Simulation summary

C₁₅H₁₈N₂O₂S (P1̄) by r²SCAN+rVV10 with HSE06 band edges -> p-type doping limit above the VBM 1.41 eV, n-type doping limit below the CBM 0.96 eV
AgLaOTe (P4/nmm), N substitutional on Te, in the growth limit that most favours this defect by r²SCAN with HSE06 band edges -> midgap formation energy 3.58 eV
NbAlBaO₅ (C2/c), Ti substitutional on Nb by r²SCAN with HSE06 band edges (remark: further charges may be stable) -> no-phonon line energy for electron trapping by the defect in charge state 0 3.30 eV, Franck–Condon shift for electron capture at charge 0 1.23 eV, ⟨ħω⟩ (e⁻ capture, initial q = 0) 61 meV, lower bound on the electron–phonon coupling strength (Huang–Rhys S) for electron capture at defect charge 0 20.1, classical energy barrier to non-radiative electron capture by the defect in charge state 0 0.88 eV, free-to-bound emission peak (radiative electron capture, initial q = 0) 2.07 eV
MoSi2-type CuHf₂, (101) facet, Cu termination above Hf by r2SCAN meta-GGA -> vacuum work function 4.12 eV
rutile SnO₂, La substitutional on Sn by DD-RSH-CAM (remark: further charges may be stable) -> photoluminescence linewidth at 300 K for recombination of a conduction-band electron with the defect in charge state 0 0.71 eV
In₂PtSr₂ (C2/m), (100) facet, In termination above Sr and In by r2SCAN meta-GGA -> surface formation energy 0.74 J/m²
AgGaSiSe4 (I-4), Ga vacancy by r²SCAN+rVV10 with HSE06 band edges (remark: further charges may be stable) -> charge-state transition level (2+/+) referenced to the VBM 0.26 eV, charge-state transition level (2+/+) under the CBM 2.38 eV, charge-state transition level (+/−) referenced to the VBM 0.40 eV, charge-state transition level (+/−) under the CBM 2.24 eV, charge-state transition level (2−/3−) referenced to the VBM 1.58 eV, charge-state transition level (2−/3−) under the CBM 1.07 eV
Mg₃SrSiN₄ (I4₁/a), interstitial H by HSE06 hybrid DFT -> charge-state transition level (+/−) referenced to the VBM 2.79 eV, charge-state transition level (+/−) under the CBM 0.97 eV
2H-AlP, (101̄0) facet, AlP termination above AlP, from the bulk band edges by r2SCAN meta-GGA -> valence band maximum below the vacuum level 5.88 eV
NH₄AsO₂ (P2₁/c), (102̄) facet, H termination above N by r²SCAN+rVV10 -> surface formation energy 0.26 J/m²
Heusler SnMnNi₂, (111) facet, half a plane of Mn termination above Ni by r2SCAN meta-GGA -> perpendicular relaxation of the outermost manganese atoms away from the slab's central plane -0.19 Å
ZnSiO₃ (Ibam), (100) facet, O termination above Si and 2 O, from the bulk band edges by HSE06 hybrid DFT -> valence band maximum below the vacuum level 9.39 eV
cubic quadruple perovskite Mn₇SrO₁₂, (110) facet, 2 O termination above Mn₄O₂ by r2SCAN meta-GGA -> vacuum work function 5.38 eV
MgAl2Se4 (R-3m), (0001) surface, ending in Se over Al, from the bulk band edges by HSE06 hybrid DFT -> valence band maximum below the vacuum level 5.45 eV
TiCu₂Te₃ (C2/m), Ti vacancy by HSE06 hybrid DFT -> charge-state transition level (0/−) referenced to the VBM 0.01 eV, charge-state transition level (0/−) under the CBM 0.38 eV, charge-state transition level (−/2−) referenced to the VBM 0.05 eV, charge-state transition level (−/2−) under the CBM 0.34 eV
AlAuMg₂Se₄ (I4̄2m), (001) facet, half a plane of Mg termination above 2 Se by r²SCAN+rVV10 -> occupied surface-state energy relative to the VBM 0.20 eV, direction-averaged surface stress (tensile positive) 0.0 N/m